Simulation summary

LDA on rescaled PBEsol geometries run on Ni (Fm3̄m), step running along the [011] direction on the (100) facet, unreconstructed, one layer high, from the vicinal (3 -1 1) surface with terraces 3.7 Å wide (remark: such dipoles came out smaller than the few measured ones) finished: dipole moment per step-edge period μ_step (positive for a work function decrease) = 0.059 D
binary-encounter-Bethe (BEB) theory on G0W0 levels//ωB97X-D3(BJ) run on gaseous InH(NH3), name: amminehydridoindium (remark: not checked against measurements) finished: total electron-impact ionization cross section at 50 eV = 8.94 Å², total electron-impact ionization cross section at 70 eV = 9.13 Å², total electron-impact ionization cross section at 100 eV = 8.73 Å², total electron-impact ionization cross section at 200 eV = 6.95 Å², total electron-impact ionization cross section at 500 eV = 4.19 Å², total electron-impact ionization cross section at 1000 eV = 2.58 Å²
r2SCAN run on InP (F4̄3m), Li interstitial at the P-core 30° Shockley partial dislocation, Burgers vector 1/6⟨112⟩, line along ⟨110⟩, glide plane (111), core structure: glide set, with its core atoms paired along the line, one defect per 16.7 Å of line finished: shortest bond length of Li at the dislocation core in the +1 charge state = 2.53 Å, Löwdin charge on Li at the dislocation core in charge state +1 = 0.74 e, distance of the lowest-energy site from the dislocation core centre, charge state +1 = 5.8 Å, Voronoi excess volume, before segregation, of its most favourable core site at charge +1 = 1.7 %
HSE06 on r2SCAN geometries run on cubic SrTiO₃ (Pm-3m) doped with Mo on 12.5% of the Ti sites (2.1×10²¹ cm⁻³), periodic array of neutral dopants, at the undoped r2SCAN lattice, no spin-orbit coupling (remark: not checked against measurements; its carriers are neither clearly free nor bound; the conduction band edge is ill-defined) finished: shift on doping of the fourth-lowest level into which the conduction band edge splits (majority spin) = 0.107 eV, spectral weight of the fourth-lowest level into which the conduction band edge splits (majority spin) = 45 %
r2SCAN+rVV10 run on amorphous InGaZnO4 with 6.9 OH per nm², band of the O-H stretch of hydrogen-bonded OH bonded to Ga and In (one mode per cell) at the reacting site before the step O-AlCl2* + H2O → O-AlCl(OH)* + HCl (earlier: AlCl3 monomer binds at O-H and loses Cl as HCl), 1.2 nm² cell (remark: one small patch, and a learned potential made the glass) finished: bond length averaged over the stretching bonds = 0.984 Å, axial component of the bond's Cartesian interatomic force constant = 39.3 eV/Å², H···O hydrogen-bond length = 1.77 Å
CCSD(T)//ωB97X-D3(BJ) run on metathesis reaction PtCl₂(CO)₂ + In(CH₃)₃ → Pt(CH₃)Cl(CO)₂ + In(CH₃)₂Cl in the gas phase (remark: not checked against measurements) finished: ΔHr(T = 298 K) = -101.1 kJ mol⁻¹
HSE06 run on anatase TiO2 (I41/amd), vacancy of Ti, net spin 1 μB at charge -1 and 0 μB at charge -2, in a metastable form at charge -1 (remark: one charge is never the lowest (negative U); such values missed their lab check) finished: lattice relaxation energy in charge state -1, starting from the relaxed structure of charge state -2 = 1.67 eV, Huang–Rhys factor for lattice relaxation after the charge-state change -2 → -1, evaluated in charge state -1 = 53, ħω_eff, charge state q = -1, along the -1/-2 configuration coordinate = 28 meV, lattice relaxation energy in charge state -2, starting from the relaxed structure of charge state -1 = 1.93 eV, Huang–Rhys factor for lattice relaxation after the charge-state change -1 → -2, evaluated in charge state -2 = 36, ħω_eff, charge state q = -2, along the -1/-2 configuration coordinate = 50 meV
r2SCAN+rVV10 run on (001)-(2×1) surface of Ge, clean away from the reaction site, reaction SbH* → Sb* + H* (decomposition of an adsorbed fragment; the group's H moves to a surface Ge atom that is three or more bonds from its site) bridging neighbouring atoms of two dimers in one row (Ge and Ge), 2.56 nm² cell finished: d(H–Ge) at the TS (bond formed) = 2.02 Å, TS bond length of the Sb–H bond that is cleaved = 2.11 Å, lower bound on ν‡ (imaginary mode, absolute value) = 851 cm-1